Calculated properties

| Compound | Case | Theory | Remark | Activation barrier (from the adsorbed state) [eV] | Transition-state energy (relative to the separated reactants) [eV] | Reverse barrier [eV] |
|---|---|---|---|---|---|---|
| α-cristobalite SiO2(101) with 4.9 Si-H per nm² | etch step (*O)3SiH + HF(g) → (*O)2SiHF + *OH (HF breaking the Si-O back bond), 1.63 nm² cell | r2SCAN+rVV10 | this method missed its lab check on barriers | 1.15 | 0.81 | 0.79 |